DFT results

crystal, symmetry, method, remark, energy of mixing from Fr3Ag3Sb2 and Fr3Cu3Sb2 in the R-3m structure [meV/atom]
Fr3Cu2AgSb2, "C2/m, no. 12", r2SCAN+SOC, doubtful: the cell and its end members may not have kept one structure, -0.963
Fr3CuAg2Sb2, "C2/m, no. 12", r²SCAN, doubtful: the cell and its end members may not have kept one structure, -0.360